Relaxed structures from a DFT study of cleavage through a sheet of Al on Mo sites in the (100) plane of Mo (Im-3m); 2.52 Al per nm² or 1 per 4 primitive cells of the plane, neutral cell, cut between atomic planes 1.58 Å apart

They can include metastable forms, forms that only their symmetry keeps from distorting, and reference structures, such as a clean host or a free molecule. Many lattices were held, and may come from another functional. Learned potentials proposed many of the starting structures, and made any amorphous part.

A slab (1 Al and 39 Mo atoms), relaxed in r2SCAN with the first 8 atoms held:
40
Lattice="6.3028 0 0 0 6.3028 0 0 0 26.7" pbc="T T F"
Mo 1.576 1.575 12.553
Mo 4.727 1.575 12.553
Mo 1.576 4.727 12.553
Mo 4.727 4.727 12.553
Mo 0 0 14.128
Mo 3.152 0 14.128
Mo 0 3.151 14.128
Mo 3.152 3.151 14.128
Mo 1.404 1.403 6.363
Mo 4.9 1.743 6.365
Mo 4.553 4.553 6.367
Mo 1.744 4.899 6.365
Mo 3.159 0.007 7.797
Mo 3.138 3.137 7.795
Mo 0.008 3.159 7.797
Mo 6.294 6.293 7.797
Mo 1.572 1.571 9.407
Mo 4.73 1.576 9.407
Mo 1.577 4.729 9.407
Mo 4.725 4.724 9.408
Mo 3.149 3.148 10.956
Mo 6.302 3.149 10.961
Mo 3.15 6.301 10.961
Mo 6.299 6.298 10.966
Mo 1.58 1.579 15.726
Mo 4.727 1.576 15.725
Mo 1.577 4.726 15.725
Mo 4.727 4.726 15.725
Mo 0 0 17.235
Mo 3.154 0.002 17.248
Mo 0.003 3.153 17.248
Mo 3.153 3.153 17.32
Mo 1.557 1.557 18.903
Mo 4.75 1.558 18.899
Mo 1.558 4.749 18.899
Mo 4.748 4.747 18.9
Mo 3.156 0.005 20.25
Mo 0.006 3.155 20.25
Mo 6.301 6.3 20.231
Al 3.154 3.154 20.419

A periodic cell of the crystal with a sheet of the guest (AlMo39), relaxed in r2SCAN with its height free:
{"group": "P4/mmm", "cell": {"a": 6.303, "c": 15.748}, "sites": [["Al", "1d", 0.5, 0.5, 0.5], ["Mo", "1b", 0, 0, 0.5], ["Mo", "2e", 0, 0.5, 0.5], ["Mo", "2g", 0, 0, 0.1007], ["Mo", "2g", 0, 0, 0.3001], ["Mo", "2h", 0.5, 0.5, 0.1008], ["Mo", "2h", 0.5, 0.5, 0.3032], ["Mo", "4i", 0, 0.5, 0.0999], ["Mo", "4i", 0, 0.5, 0.2998], ["Mo", "4j", 0.2499, 0.2499, 0], ["Mo", "8r", 0.2475, 0.2475, 0.3992], ["Mo", "8r", 0.2501, 0.2501, 0.2001]]}
